Simulation summary

PBEsol ΔSCF on HSE06 geometries predicts that an N atom (bonded to 4 Ga at 1.86 to 2.01 Å; 3.2 Å from the defect's centre; 3.5 Å into the GaN from the interface at the N face (000-1) of GaN) at an N vacancy (charge +3; 3.6 Å into the GaN from the interface at the N face (000-1) of GaN) in a stack of pseudomorphic Al0.25Ga0.75N on GaN(0001) (remark: atoms' shifts narrowly missed their lab check; one small model of the interface; the alloy is an ordered stand-in) has a ΔEB(N 1s) relative to the same atom in the defect-free system of 1.12 eV, a N 1s initial-state shift referenced to the same atom without the defect of 1.27 eV and a final-state term of ΔEB(N 1s) relative to the same atom in the defect-free model of -0.15 eV.
r2SCAN with half a core hole gives an O atom (neighbours Ga at 2.00 Å (which has 6 O), Ga at 2.01 Å (5 O), In at 2.09 Å (4 O), In at 2.36 Å (6 O)) in amorphous oxide of In and Ga in the atomic ratio 1:1 (pristine, quenched model 6, 1 eV broadening, energies calibrated against the measured ZnO peak) (remark: not checked against measurements; a learned potential made the glass) an O K-edge σ_abs at peak 1 of 3 of 0.92 Mb, a maximum cross-section σ_max of O K-edge absorption peak 2 of 3 of 1.34 Mb and a photoabsorption cross-section σ at the 3rd of 3 O K-edge peaks of 0.67 Mb.